At the HSE06+D3(BJ) level, Sc2CF2 (R-3m) (remark: doubtful: it includes the strain energy of another functional's geometry) shows an E_f of -2.6 eV/atom.
According to GGA-PBEsol, RbSnTe2 (rubidium tin telluride) (No. 140) has an E_f of -0.5 eV/atom.